{"compound": "monoclinic GeO2", "space_group": "Cm, monoclinic", "system": "Ag interstitial", "method": "r²SCAN", "ΔV on adding one Ag atom [Å3]": 24.2, "change in total magnetic moment of the cell on adding one Ag atom [μB]": 0.00}
{"compound": "PtSbTe4", "space_group": "P2/m", "method": "r2SCAN+rVV10", "calculated energy gap [eV]": 0.0}
{"compound": "orthorhombic holmium copper aluminum silicide Ho3Cu3AlSi2", "space_group": "Amm2, orthorhombic", "method": "r²SCAN", "theoretical density [g cm⁻³]": 7.98, "formation energy with respect to competing phases [meV atom⁻¹]": 33, "DOS at the Fermi level [per eV per atom]": 0.36}
{"compound": "trigonal magnesium scandium titanium oxide Mg2Sc2Ti2O9", "space_group": "P-3c1, trigonal", "method": "HSE", "calculated minimum direct energy gap [eV]": 5.04, "theoretical density [g cm⁻³]": 3.89}
{"compound": "Mg2FeTi3N6", "space_group": "P2/m", "system": "(31-2) surface", "method": "r²SCAN", "r2SCAN-calculated hydrogen adsorption energy ΔE_H [eV]": -0.44, "OH adsorption energy (r2SCAN) [eV]": -0.76, "E_ads(H) − E_ads(OH) (r²SCAN) [eV]": 0.31}
{"compound": "Li8ThO6", "space_group": "R-3", "system": "(2-1-16) surface", "method": "r²SCAN", "γ_surf [J/m2]": 0.8}
{"compound": "rhombohedral hafnium ruthenium silicide HfRu8Si7", "space_group": "R-3m, rhombohedral", "method": "r²SCAN", "rigidity modulus [GPa]": 112, "E-modulus [GPa]": 295}
{"compound": "Ti24Ge5N21", "space_group": "P-3m1", "method": "GGA-PBEsol", "theoretical density [g cm⁻³]": 5.72, "formation energy with respect to competing phases [meV atom⁻¹]": 14, "DOS at the Fermi level [per eV per atom]": 0.44}
{"compound": "trigonal cobalt copper tin antimonide CoCu6Sn6Sb2", "space_group": "P-3m1, trigonal", "method": "r²SCAN", "average volume per atom [Å3/atom]": 19}
{"compound": "tetragonal potassium indium aluminum telluride K3In2AlTe6", "space_group": "I4/mcm, tetragonal", "method": "HSE", "calculated minimum direct energy gap [eV]": 2.12, "calculated band gap with SOC [eV]": 1.73}
{"compound": "monoclinic calcium manganese titanium oxide Ca6Mn5TiO18", "space_group": "P21/c, monoclinic", "method": "r2SCAN+U", "remark": "the magnetic order is undecided", "magnetic moment per atom [Bohr magnetons per atom]": 0.0}
{"compound": "orthorhombic aluminum phosphide AlP", "space_group": "Pbam, orthorhombic", "method": "r2SCAN+rVV10", "E_f [eV per atom]": -0.7, "measured": "AlP (F-43m): formation enthalpy = -39.8 kcal/mol (298 K)"}
{"compound": "monoclinic ZnGa2Se2S2", "space_group": "C2, monoclinic", "method": "r2SCAN+rVV10", "K0 [GPa]": 50}
{"compound": "ZrCo2Si2", "space_group": "Pbcm", "method": "r²SCAN", "root-mean-square Fermi speed ⟨v_F²⟩^(1/2) [10⁵ m/s]": 2.60, "Drude plasma frequency for E ∥ a [eV]": 2.45, "Drude plasma frequency for E ∥ b [eV]": 3.20, "plasma frequency along the c axis [eV]": 2.33}
{"compound": "hexagonal gallium aluminum telluride GaAlTe2", "space_group": "P-6m2, hexagonal", "method": "r²SCAN", "electronic part of the relative permittivity at the r²SCAN level": 8.26}
{"compound": "monoclinic calcium gallium oxide CaGa2O4", "space_group": "P21/c, monoclinic", "system": "H interstitial", "method": "r2SCAN, against HSE06's band edges", "donor depth below Ec [eV]": 0.89, "depth ΔE of the deepest defect level from the closer of Ec and Ev [eV]": 0.89, "EA − EV [eV]": 3.99, "ΔE_form(H_i, q = +1, EF = E_VBM) for a H2 gas reservoir [eV]": -2.24}
{"compound": "Ba2MgGe2O7", "space_group": "P-421m", "method": "HSE", "calculated minimum direct energy gap [eV]": 5.69}
{"compound": "cubic magnesium indium telluride MgIn3Te4", "space_group": "Pm-3m, cubic", "method": "r²SCAN", "rigidity modulus [GPa]": 21, "E-modulus [GPa]": 54}
{"compound": "La4ThAu2Bi", "space_group": "I4/mcm", "method": "r2SCAN+rVV10", "E_f [eV per atom]": -0.7}
{"compound": "monoclinic intermetallic TiPd4Zn3(001)", "space_group": "P21, monoclinic", "method": "r²SCAN", "γ_surf [J/m2]": 1.2}
{"compound": "trigonal cobalt manganese vanadium nitride CoMnV5N7(01-17)", "space_group": "P3m1, trigonal", "method": "r²SCAN", "γ_surf [J/m2]": 2.5}
{"compound": "hexagonal intermetallic LiRh3Ga2", "space_group": "P-6m2, hexagonal", "method": "r²SCAN", "average volume per atom [Å3/atom]": 14}
{"compound": "monoclinic Ba2GeO4", "space_group": "C2/m, monoclinic", "method": "r²SCAN", "average volume per atom [Å3/atom]": 17}
{"compound": "monoclinic CuGa15As15I(100)", "space_group": "Cm, monoclinic", "method": "r²SCAN", "γ_surf [J/m2]": 0.5}